Compound & Space group & System & Functional & Principal ¹³C hyperfine value (smallest in size) [MHz] & Principal ¹³C hyperfine value (middle in size) [MHz] & Principal ¹³C hyperfine value (largest in size) [MHz] & Core-polarization part of the isotropic ¹³C hyperfine coupling [MHz] \\
\hline
diamond (C) & - & C$_\text{i}$-Si$_\text{C}$ complex, charge +1, spin 1/2, about Cs symmetry, nucleus: C with 4 C at 1.48 to 1.58 Å, 2.18 Å from the atom with the most spin, mean of 2 alike & HSE06 & 24.4 & 24.9 & 32.3 & -1.35 \\
4H-SiC & P6$_{3}$mc & defect pair of vanadium on the Si site and Cl on the C site, 4H polytype, charge +2, spin 1, on the quasi-cubic site of C and the quasi-cubic site of Si, about C3v symmetry, nucleus: C with 3 Si at 1.84 to 1.85 Å and 1 V at 1.98 Å, 1.98 Å from the atom with the most spin, mean of 3 alike & HSE06 & -7.32 & -11.7 & -12.9 & 1.15 \\